Computed values

CuGaTeS [Cc]
functional: DFT (r2SCAN)
volume: 22.6 Å³ per atom

Ba3Ge2N2 [No. 11]
functional: r2SCAN+rVV10
elongation of the crystal's equilibrium form: 1.24
Wulff shape flatness: 1.01
Wulff area fraction of the main facet family: 21 %
area-averaged γ of the equilibrium crystal shape (ECS): 0.75 J/m^2
E_f of a 5 nm nanoparticle: -0.655 eV per atom
sphericity Ψ of the equilibrium particle shape: 0.94

Ba2CeOsO6 [No. 225]
functional: DFT (r2SCAN)
computed E_gap: 0.06 eV

LaAlBr6 [P4122]
functional: an estimate of Ce³⁺'s light (r2SCAN+U ΔSCF and a learned potential's force constants, scaled to measurement)
estimated photon energy of 5d → 4f emission from trivalent cerium: 3.40 eV